Q: What does vdW-DF-cx give for Tl$_{2}$Sb$_{2}$TeSe$_{2}$S in P$\bar{1}$, triclinic?
A: The ρ is 6.83 g/cm3.

Q: What does DFT (PBEsol) give for Zr12MnAu3 in Fm-3?
A: The ρ is 9.03 g/cm3, the signed distance to the hull of all other phases (positive above) is 45 meV per atom and the DOS(E$_{F}$) is 1.22 per eV per atom.

Task: estimate the r2SCAN meta-GGA result for SrCdS$_{2}$ in P6$_{3}$mc, hexagonal.
Answer: ρ 4.05 g/cm3 and cohesion energy 3.71 eV per atom

Task: estimate the r2SCAN meta-GGA result for CrRu$_{6}$Ga$_{5}$ in Immm, orthorhombic.
Answer: ρ 10.34 g/cm3, cohesion energy 4.92 eV per atom and DOS(E$_{F}$) 0.735 per eV per atom

Task: estimate the r2SCAN+rVV10 result for Hf$_{3}$P$_{4}$ in P6$_{3}$mc, hexagonal.
Answer: ρ 8.25 g/cm3, signed distance to the hull of all other phases (positive above) 129 meV per atom, cohesion energy 6.04 eV per atom and DOS(E$_{F}$) 0.36 per eV per atom

Task: estimate the r2SCAN meta-GGA result for ScSi2O6 in P-1.
Answer: ρ 3.19 g/cm3, signed distance to the hull of all other phases (positive above) 131 meV per atom and cohesion energy 6.36 eV per atom

Task: estimate the r2SCAN meta-GGA result for Au$_{2}$RuO$_{5}$ in Imma, orthorhombic.
Answer: ρ 8.26 g/cm3, signed distance to the hull of all other phases (positive above) 34 meV per atom and cohesion energy 3.92 eV per atom

Task: estimate the r2SCAN+U result for monoclinic AlCoMgCu4Cs4F24 in P2/m.
Answer: ρ 4.23 g/cm3

Q: What does r2SCAN meta-GGA give for Sr$_{3}$Y$_{2}$Sb$_{4}$ in Pmc2$_{1}$, orthorhombic?
A: The ρ is 4.95 g/cm3, the signed distance to the hull of all other phases (positive above) is 38 meV per atom, the cohesion energy is 3.93 eV per atom and the DOS(E$_{F}$) is 0.06 per eV per atom.

Q: What does r2SCAN meta-GGA give for PdSnGe in C2/m, monoclinic?
A: The ρ is 7.84 g/cm3, the cohesion energy is 4.01 eV per atom and the DOS(E$_{F}$) is 0.252 per eV per atom.

Task: estimate the r2SCAN meta-GGA result for W$_{3}$Pb in P2$_{1}$/m, monoclinic.
Answer: ρ 16.12 g/cm3, signed distance to the hull of all other phases (positive above) 48 meV per atom, cohesion energy 6.63 eV per atom and DOS(E$_{F}$) 0.41 per eV per atom

Task: estimate the r2SCAN meta-GGA result for PtHfIrO$_{6}$ in Pmn2$_{1}$, orthorhombic.
Answer: ρ 10.78 g/cm3, signed distance to the hull of all other phases (positive above) 55 meV per atom and cohesion energy 5.76 eV per atom

Q: What does r2SCAN+rVV10 give for IrWSe$_{5}$ in P$\bar{1}$, triclinic?
A: The ρ is 8.50 g/cm3, the signed distance to the hull of all other phases (positive above) is 58 meV per atom, the cohesion energy is 4.61 eV per atom and the DOS(E$_{F}$) is 0.17 per eV per atom.

Task: estimate the r2SCAN meta-GGA result for LiSc$_{4}$AlS$_{8}$ in F$\bar{4}$3m, cubic.
Answer: ρ 2.69 g/cm3, signed distance to the hull of all other phases (positive above) 22 meV per atom and cohesion energy 5.17 eV per atom

Q: What does r2SCAN+U give for CuCo2O4 in P21/c?
A: The ρ is 6.42 g/cm3 and the signed distance to the hull of all other phases (positive above) is 52 meV per atom.

Task: estimate the r2SCAN+U result for HfVO$_{3}$ in P6$_{3}$/mmc, hexagonal.
Answer: ρ 7.37 g/cm3, signed distance to the hull of all other phases (positive above) 374 meV per atom and DOS(E$_{F}$) 0.41 per eV per atom